r2SCAN+rVV10 gives the reaction BCl3 → BCl2* + Cl* on bare Si0.5Ge0.5(100), with buckled dimers (p(2×2)) (1.22 nm² cell) (remark: one random arrangement of the alloy) a length of the new B-Ge bond in the product of 2.05 angstrom and a length of the new Cl-Si bond in the product of 2.09 angstrom.
r2SCAN+rVV10 gives the reaction Ge-H* + BCl3 → Ge-BCl2* + HCl (ligand exchange on a hydrogen-ended surface) on Ge(100)-(2×1)-H with singly H-terminated dimer atoms (surface supercell of 1.28 nm²) a B-Ge bond length of the newly formed bond in the product of 2.04 angstrom.